Simulation summary

## diamond-cubic Ge in Fd-3m, N on Ge's site next to interstitial H, at the measured lattice, charge 0, atom: N with 1 H at 1.06 Å and 3 Ge at 2.08 Å, part of the defect
PBEsol ΔSCF on r²SCAN geometries results
remark: such values missed their lab check; one k-point can split like atoms by about 0.3 eV; less sure, as charge may have moved towards the hole
core-level N 1s binding-energy shift (relative to N on Ge's site at charge -1): 1.12 eV

## clean Mo(110), N atom (in NH2; bonded to 2 H, and to 2 Mo of the surface) of the adsorbed product of the step NH3 → NH2* + H* (NH3 dissociates at a bond to H), adsorbed at an areal density of 0.89/nm²
r²SCAN ΔSCF on r²SCAN+rVV10 geometries results
remark: not checked against measurements; the product may have lower forms
core-level N 1s binding-energy shift (relative to N bonded to 3 H in gaseous NH3, after adding the adsorbate-free surface's work function): -2.88 eV
initial-state part of the N 1s shift (relative to N bonded to 3 H in gaseous NH3, after adding the adsorbate-free surface's work function): 1.50 eV
final-state (screening) part of the N 1s shift (relative to N bonded to 3 H in gaseous NH3, after adding the adsorbate-free surface's work function): -4.38 eV

## 2H-WSe$_2$, vacancy–N defect pair (Va$_{Se}$–N$_{Se}$), 2H polytype, at the measured lattice, charge +1, atom: N with 3 W at 1.95 Å, part of the defect
r²SCAN ΔSCF results
remark: such values missed their lab check
core-level N 1s binding-energy shift (relative to N on Se's site at charge -1): 2.26 eV
initial-state part of the N 1s shift (relative to N on Se's site at charge -1): 2.06 eV
final-state (screening) part of the N 1s shift (relative to N on Se's site at charge -1): 0.20 eV

## hexagonal BN, B-site Mg (Mg$_{B}$), at the measured lattice, charge -1, atom: N with 3 B at 1.47 Å and 1 Mg at 2.23 Å, 2.2 Å from the defect
r²SCAN ΔSCF results
remark: such values missed their lab check
core-level N 1s binding-energy shift (relative to the perfect crystal): 0.32 eV
initial-state part of the N 1s shift (relative to the perfect crystal): 0.38 eV
final-state (screening) part of the N 1s shift (relative to the perfect crystal): -0.06 eV

## β-Si3N4 in P63/m, interstitial Ir, charge -1, atom: N with 3 Si at 1.73 to 1.82 Å and 1 Ir at 2.15 Å, 2.2 Å from the defect
HSE06 ΔSCF on r²SCAN geometries results
remark: such values missed their lab check
core-level N 1s binding-energy shift (relative to the same site in the perfect crystal): -0.24 eV
core-level N 1s binding-energy shift (relative to the mean over N's sites in the perfect crystal): -0.14 eV

## wurtzite AlN in #186, H–Ti defect pair (H$_{i}$–Ti$_{Al}$), charge 0, atom: N with 3 Al at 1.87 to 1.92 Å and 1 Ti at 1.94 Å, 1.9 Å from the defect
PBEsol ΔSCF on r²SCAN geometries results
remark: such values missed their lab check
core-level N 1s binding-energy shift (relative to the perfect crystal): -0.08 eV

## amorphous HfO$_2$ surface with OH at an areal density of 6.7 nm⁻², N atom (bonded to 2 C and Zr, and to Hf of the surface) of intact adsorbed ZrCp(NMe2)3, adsorbed at an areal density of 0.84/nm²
PBEsol ΔSCF on r²SCAN+rVV10 geometries results
remark: not checked against measurements; one small patch, and a learned potential made the glass; a bond of the surface opens
core-level N 1s binding-energy shift (relative to N bonded to 2 C and Zr in gaseous ZrCp(NMe2)3): -0.43 eV

## ordered Hf$_{0.5}$Zr$_{0.5}$O$_2$ in #7, N–F defect pair (N$_{O}$–F$_{O}$), polar orthorhombic phase, Hf and Zr in alternate (001) planes, charge 0, on the O site with 2 Zr at 2.04 to 2.16 Å and 1 Hf at 2.13 Å and the O site with 2 Hf at 2.12 to 2.24 Å and 2 Zr at 2.15 to 2.26 Å, atom: N with 2 Zr at 2.10 to 2.20 Å, 2 Hf at 2.12 to 2.17 Å, 1 F at 2.53 Å and 4 O at 2.60 to 2.72 Å, part of the defect
HSE06 ΔSCF on r²SCAN geometries results
remark: such values missed their lab check
core-level N 1s binding-energy shift (relative to N on O's site at charge -1): 0.26 eV

## Al$_{0.25}$Ga$_{0.75}$N(0001)–Al$_2$O$_3$ interface structure, N atom (bonded to 1 Al at 1.91 Å and 3 Ga at 1.95 to 2.11 Å; 3.1 Å from the defect's centre; 6.2 Å into the Al0.25Ga0.75N from the interface at the N face (000-1) of Al0.25Ga0.75N) at an N vacancy (charge -1; 6.1 Å into the Al0.25Ga0.75N from the interface at the N face (000-1) of Al0.25Ga0.75N) in a stack
PBEsol ΔSCF on HSE06 geometries results
remark: atoms' shifts narrowly missed their lab check; one small model of the interface; the glass has partly ordered
core-level N 1s binding-energy shift (relative to the mean line inside the Al0.25Ga0.75N without the defect): -0.42 eV
initial-state part of the N 1s shift (relative to the mean line inside the Al0.25Ga0.75N without the defect): -0.23 eV
final-state (screening) part of the N 1s shift (relative to the mean line inside the Al0.25Ga0.75N without the defect): -0.19 eV

## TiN(111) covered by 2/3 ML O + 1/3 ML OH, both on the N sites that continue the bulk lattice, N atom (bonded to 2 H, and to Ti of the surface) of intact adsorbed NH2, adsorbed at an areal density of 1.08/nm²
PBEsol ΔSCF on r²SCAN+rVV10 geometries results
remark: not checked against measurements; an idealized termination; at best metastable, as a reacted form is lower; a bond of the surface opens; the hole is probably overscreened in this small cell
core-level N 1s binding-energy shift (relative to N bonded to 3 H in gaseous NH3, after adding the adsorbate-free surface's work function): -3.15 eV

## amorphous SiO$_2$ surface with OH at an areal density of 4.1 nm⁻², N atom (in C2H8NSi; bonded to 2 C and Si; accepting an H bond from O) of the adsorbed product of the step O-SiH(NMe2)2* → O-SiH2(NMe2)* + MeN=CH2 (earlier: SiH(NMe2)3 binds at O-H and loses NMe2 as HNMe2), adsorbed at an areal density of 0.69/nm²
r²SCAN ΔSCF on r²SCAN+rVV10 geometries results
remark: not checked against measurements; one small patch, and a learned potential made the glass; the surface is metastable, as it has a lower form; the product may have lower forms
core-level N 1s binding-energy shift (relative to N bonded to 2 C and Si in gaseous SiH(NMe2)3): 1.07 eV
initial-state part of the N 1s shift (relative to N bonded to 2 C and Si in gaseous SiH(NMe2)3): 1.65 eV
final-state (screening) part of the N 1s shift (relative to N bonded to 2 C and Si in gaseous SiH(NMe2)3): -0.58 eV

## Al$_{0.25}$Ga$_{0.75}$N with Si$_3$N$_4$ films on its polar faces, N atom (bonded to 4 Ga at 1.94 to 1.96 Å; 5.9 Å into the Al0.25Ga0.75N from the interface at the N face (000-1) of Al0.25Ga0.75N) in a stack
r²SCAN ΔSCF on HSE06 geometries results
remark: atoms' shifts narrowly missed their lab check; one small model of the interface
core-level N 1s binding-energy shift (relative to the mean line inside the Al0.25Ga0.75N): 0.09 eV